compound & symmetry & case & functional & remark & result \\
\hline
monoclinic AgAsO$_3$ & C2/m, #12 & (110) slab, 8.2 Å thick layer & DFT (r2SCAN) & - & ionisation energy 6.01 eV \\
CaPt3P & Pm & - & DFT (r2SCAN) & - & DOS within ~0.4 eV of E$_F$ 0.435 states/eV per atom \\
hexagonal Ti$_3$Pd$_3$Ge$_2$Si & P$\bar{6}$2m, #189 & (10$\bar{1}$0) slab, 22.6 Å thick layer & DFT-LDA & - & DOS within ~0.2 eV of E$_F$ 0.736 states/eV per atom \\
orthorhombic Pt$_2$AuCu$_3$Pd$_2$ & Fmmm, #69 & - & PET-OMAD-S (machine-learned potential) & - & G$_{Hill}$ 54.09 GPa; isotropic Young's modulus in the Voigt–Reuss–Hill (VRH) scheme 148.1 GPa; highest phonon frequency at q = 0 for the cell used in the calculation 247.6 1/cm; mixing energy relative to Pt$_2$AuCu$_5$ and Pt$_2$AuPd$_5$ in the I4/mmm structure -1.000 meV per atom; Poisson's ratio ν$_H$ in the Hill approximation 0.369; longitudinal sound speed in the polycrystalline material 4.193 km s⁻¹ \\
CsCl-type LaAg & Pm-3m & (110) surface, 13.3 Å film & r2SCAN+SOC & - & vacuum work function 2.87 eV \\
monoclinic Sn$_7$Ge$_2$Si$_7$ & P2, #3 & - & DFT-LDA & - & DOS within ~0.4 eV of E$_F$ 0.047 states/eV per atom \\
triclinic GaInSbAs & P1, #1 & - & DFT (PBEsol) & - & a-axis lattice constant 4.279 Å; b 4.321 Å; lattice parameter c 6.143 Å; density 5.573 g/cm3; mean nearest-neighbour (NN) spacing 2.582 Å; average nearest-neighbor distance around In (CN = 4) 2.711 Å \\
rhombohedral Ga$_7$Te$_{10}$ & R32, #155 & Pd$_\text{Te}$ center (site 5 of 5), site fraction 1/20 & rVV10 & - & calculated largest spacing between adjacent energy levels near the Fermi level 0.488 eV; calculated E$_{gap}$ (HOMO-LUMO) 0.488 eV \\
rhombohedral Co$_3$Ni & R$\bar{3}$m, #166 & - & r2SCAN+rVV10 & doubtful: it includes the strain energy of another functional's geometry & E$_{form}$ -0.01 eV/atom \\
tetragonal Pt$_2$ZnGa$_2$ & P4/mbm, #127 & (100) slab, 13.9 Å thick layer & hybrid DFT (HSE06) & - & calculated bandgap 0.00 eV \\
orthorhombic Nb$_2$V$_3$W$_3$ & Cmmm, #65 & - & MACE-MPA-0 (machine-learned potential) & - & G$_{Hill}$ 73.28 GPa; isotropic Young's modulus in the Voigt–Reuss–Hill (VRH) scheme 199.8 GPa; highest phonon frequency at q = 0 for the cell used in the calculation 271.6 1/cm; mixing energy relative to V$_5$W$_3$ and Nb$_5$W$_3$ in the Cmmm structure 31.34 meV per atom; Poisson's ratio ν$_H$ in the Hill approximation 0.363; longitudinal sound speed in the polycrystalline material 5.395 km s⁻¹ \\
orthorhombic NbPt$_2$ & Immm, #71 & (100) slab, 7.0 Å thick layer & DFT (PBEsol) & - & surface energy γ 2.61 J/m^2 \\
monoclinic Ca$_3$Au$_4$Ge$_2$ & C2/m, #12 & neutral V$_\text{Ge}$ center, 36-atom supercell, referenced to the pure elements & hybrid DFT (HSE06) & doubtful: it includes the strain energy of another functional's geometry & defect formation energy 1.06 eV \\
monoclinic Cs$_2$PbTe$_2$ & C2/c, #15 & I$_\text{Te}$ center, site fraction 1/12 & DFT (PBEsol) & - & total spin magnetic moment of the cell 1 Bohr magnetons; maximum local spin moment 0.235 Bohr magnetons \\
tetragonal SnZn$_2$Sb$_2$ & I4cm, #108 & (100) slab, 4.2 Å thick layer & BLYP & doubtful: it includes the strain energy of another functional's geometry & surface energy γ 0.12 J/m^2 \\
monoclinic Sn$_3$PtS$_5$Se$_3$ & Pm, #6 & N$_\text{S}$ center (site 1 of 5), site fraction 1/10 & r2SCAN+D3(BJ)-ATM & - & substitution energy E$_{sub}$ 3.01 eV \\
Sc5Ru4Pt & P4/mmm & - & HSEsol & - & calculated bandgap 0.00 eV \\
Sc5Te3 & P63/mcm & - & DFT (r2SCAN) & - & DOS within ~0.4 eV of E$_F$ 0.812 states/eV per atom \\
TaNi2Ga & Fm-3m & (110) surface, 6.3 Å film & DFT (PBEsol) & - & surface energy γ 2.20 J/m^2 \\
tetragonal KNa$_4$I$_5$ & I4/mmm, #139 & - & HSEsol & - & calculated lowest direct bandgap 4.441 eV \\
triclinic PtGe$_2$ (platinum digermanide) & P$\bar{1}$, #2 & - & optB88-vdW & - & DOS within ~0.4 eV of E$_F$ 0.421 states/eV per atom \\
tetragonal CrMn$_2$Ni & P4/mmm, #123 & W$_\text{Cr}$ center, site fraction 1/8 & DFT (PBEsol) & doubtful & substitution energy E$_{sub}$ 0.31 eV \\
orthorhombic Sr$_5$Ag$_2$In & Fmmm, #69 & - & r2SCAN+D4 & - & DOS within ~0.4 eV of E$_F$ 0.729 states/eV per atom \\
monoclinic Mo$_2$VSe$_5$Te & Cm, #8 & 2D sheet, 2L & r2SCAN+D3(BJ) & - & mean nearest-neighbour (NN) spacing 2.525 Å; thickness between the outermost atoms 10.10 Å; mean interlayer d-spacing 6.559 Å \\
tetragonal ThFe$_2$Ge$_2$ & I4/mmm, #139 & Bi$_\text{Ge}$ center, site fraction 1/10 & PET-MAD-S 1.6 (machine-learned potential) & - & substitution energy E$_{sub}$ 2.02 eV \\
Cd4Mg3ZnS2Te6 & Cm & - & PET-OMat-S (machine-learned potential) & - & G$_{Hill}$ 14.56 GPa; isotropic Young's modulus in the Voigt–Reuss–Hill (VRH) scheme 38.77 GPa; highest phonon frequency at q = 0 for the cell used in the calculation 273.1 1/cm; mixing energy relative to Cd$_2$Zn$_2$STe$_3$ and Cd$_2$Mg$_2$STe$_3$ in the P3m1 structure -19.15 meV per atom; Poisson's ratio ν$_H$ in the Hill approximation 0.331; longitudinal sound speed in the polycrystalline material 3.532 km s⁻¹ \\
tetragonal Hf$_2$PdGe$_2$ & P4/mbm, #127 & As$_\text{Ge}$ center, site fraction 1/12 & DFT (PBEsol) & - & substitution energy E$_{sub}$ 0.11 eV \\
rhombohedral Rh$_3$InGaS$_2$ & R$\bar{3}$m, #166 & - & hybrid DFT (HSE06) & - & cell volume per atom 16.8 Å3/atom \\
monoclinic Ta$_7$Mo & C2/m, #12 & - & rev-vdW-DF2 & - & DOS within ~0.4 eV of E$_F$ 1.200 states/eV per atom \\
tetragonal Ta$_4$Mo$_5$ & I4/mmm, #139 & - & PET-MAD-S 1.6 (machine-learned potential) & - & lowest zone-center optical phonon frequency (negative if imaginary) 87.79 1/cm \\
tetragonal Zr$_2$MnCu & P4/mmm, #123 & (110) slab, 6.8 Å thick layer & DFT (r2SCAN) & - & surface energy γ 1.92 J/m^2 \\
tetragonal Y$_4$HfN$_5$ & I4/m, #87 & - & GAM & - & cell volume per atom 14.2 Å3/atom \\